Compound; Space group; Functional; Remark; Magnetization M [μ_B/atom]
Nd3Si6N11; P4bm; HSEsol; 4f moments left out; 0.00
B4ReW; Pmma; r2SCAN meta-GGA; -; 0.00
AlBe6CuMg4Te16Zn4; I-4; r2SCAN meta-GGA; -; 0.00
Al2BeMgN6Si2; P1; r2SCAN meta-GGA; -; 0.00
B4Cs2In4KN4; P-6m2; r2SCAN+rVV10; -; 0.00
BaPtBi; P213; r2SCAN meta-GGA; -; 0.00
CuTi19N20; Imma; r2SCAN meta-GGA; -; 0.00
KSc20Se30; P2/m; r2SCAN meta-GGA; -; 0.00
Ga4NbZr; Pmmm; r2SCAN meta-GGA; -; 0.00
HLa3O4Se; R-3m; optB86b-vdW; -; 0.00
BeCdP4Sn2; I-4; r2SCAN meta-GGA; -; 0.00
Al7FMnNb8O31; Pm; r2SCAN0; the magnetic order is undecided; 0.10